Simulation summary

Formula	Space group	Case	Functional	Electronic density of states near the Fermi level (within about 0.4 eV) [states/eV per atom]
yttrium bismuth sulfide Y₃Bi₂S	P3̄m1	Fe(Bi) defect, 1-in-8 replacement	PBEsol	0.473